First-principles data

Within r2SCAN, CaF2-type Ga2Pt is found to have a √⟨u²⟩ per Cartesian component for Pt at 0 K of 0.036 Å and a √⟨u²⟩ per Cartesian component for Ga at 0 K of 0.044 Å.
GaPtLi2 in F-43m, #216 was studied in r2SCAN, where its √⟨u²⟩ per Cartesian component for Li at 0 K equals 0.086 Å, its √⟨u²⟩ per Cartesian component for Pt at 0 K equals 0.034 Å and its √⟨u²⟩ per Cartesian component for Ga at 0 K equals 0.044 Å.
Within r2SCAN, potassium sodalite (Al3K4Si3O12Cl) is found to have a √⟨u²⟩ per Cartesian component for K at 0 K of 0.060 Å, a √⟨u²⟩ per Cartesian component for Al at 0 K of 0.043 Å, a √⟨u²⟩ per Cartesian component for Si at 0 K of 0.041 Å, a √⟨u²⟩ per Cartesian component for O at 0 K of 0.061 Å and a √⟨u²⟩ per Cartesian component for Cl at 0 K of 0.073 Å.
Al6Ge5 in R-3c, #167 was studied in r2SCAN, where its √⟨u²⟩ per Cartesian component for Al at 0 K equals 0.057 Å and its √⟨u²⟩ per Cartesian component for Ge at 0 K equals 0.044 Å.
SrMo2O16P4 in P21/c, #14 was studied in r2SCAN+U, where its √⟨u²⟩ per Cartesian component for Sr at 0 K equals 0.044 Å, its √⟨u²⟩ per Cartesian component for Mo at 0 K equals 0.033 Å, its √⟨u²⟩ per Cartesian component for P at 0 K equals 0.041 Å and its √⟨u²⟩ per Cartesian component for O at 0 K equals 0.060 Å.
Within r2SCAN+rVV10, Ge2SbSe3 in P21/m is found to have a √⟨u²⟩ per Cartesian component for Ge at 0 K of 0.050 Å, a √⟨u²⟩ per Cartesian component for Sb at 0 K of 0.044 Å and a √⟨u²⟩ per Cartesian component for Se at 0 K of 0.049 Å.
Within r2SCAN+rVV10, Cr3Te4 in C2/m, #12 is found to have a √⟨u²⟩ per Cartesian component for Cr at 0 K of 0.046 Å and a √⟨u²⟩ per Cartesian component for Te at 0 K of 0.038 Å.
Within r2SCAN, CuSr2BaF8 in P-1, #2 is found to have a √⟨u²⟩ per Cartesian component for Ba at 0 K of 0.038 Å, a √⟨u²⟩ per Cartesian component for Sr at 0 K of 0.042 Å, a √⟨u²⟩ per Cartesian component for Cu at 0 K of 0.047 Å and a √⟨u²⟩ per Cartesian component for F at 0 K of 0.068 Å.
MoLa2SiO8 in P21/c, #14 was studied in r2SCAN, where its √⟨u²⟩ per Cartesian component for La at 0 K equals 0.034 Å, its √⟨u²⟩ per Cartesian component for Mo at 0 K equals 0.036 Å, its √⟨u²⟩ per Cartesian component for Si at 0 K equals 0.041 Å and its √⟨u²⟩ per Cartesian component for O at 0 K equals 0.061 Å.
Fe2(C2O4)(HPO4)2·2H2O in P-1, #2 was studied in r2SCAN+U+rVV10, where its √⟨u²⟩ per Cartesian component for Fe at 0 K equals 0.042 Å, its √⟨u²⟩ per Cartesian component for H at 0 K equals 0.136 Å, its √⟨u²⟩ per Cartesian component for C at 0 K equals 0.054 Å, its √⟨u²⟩ per Cartesian component for P at 0 K equals 0.043 Å and its √⟨u²⟩ per Cartesian component for O at 0 K equals 0.063 Å.
Zn2Ba2Sb2O in P63/mmc, #194 was studied in r2SCAN+rVV10, where its √⟨u²⟩ per Cartesian component for Ba at 0 K equals 0.039 Å, its √⟨u²⟩ per Cartesian component for Zn at 0 K equals 0.046 Å, its √⟨u²⟩ per Cartesian component for Sb at 0 K equals 0.038 Å and its √⟨u²⟩ per Cartesian component for O at 0 K equals 0.061 Å.
Within r2SCAN, AuLaO3 in Pbcm, #57 is found to have a √⟨u²⟩ per Cartesian component for La at 0 K of 0.033 Å, a √⟨u²⟩ per Cartesian component for Au at 0 K of 0.029 Å and a √⟨u²⟩ per Cartesian component for O at 0 K of 0.056 Å.
Within r2SCAN, CaCuSeF in P4/nmm is found to have a √⟨u²⟩ per Cartesian component for Ca at 0 K of 0.051 Å, a √⟨u²⟩ per Cartesian component for Cu at 0 K of 0.057 Å, a √⟨u²⟩ per Cartesian component for Se at 0 K of 0.043 Å and a √⟨u²⟩ per Cartesian component for F at 0 K of 0.061 Å.
Within r2SCAN+rVV10, InTe in R3m is found to have a √⟨u²⟩ per Cartesian component for In at 0 K of 0.045 Å and a √⟨u²⟩ per Cartesian component for Te at 0 K of 0.043 Å.
rhombohedral MoS2 was studied in r2SCAN+rVV10, where its √⟨u²⟩ per Cartesian component for Mo at 0 K equals 0.032 Å and its √⟨u²⟩ per Cartesian component for S at 0 K equals 0.044 Å.
alpha-MoCs2O4 in Pnma, #62 was studied in r2SCAN, where its √⟨u²⟩ per Cartesian component for Cs at 0 K equals 0.051 Å, its √⟨u²⟩ per Cartesian component for Mo at 0 K equals 0.043 Å and its √⟨u²⟩ per Cartesian component for O at 0 K equals 0.083 Å.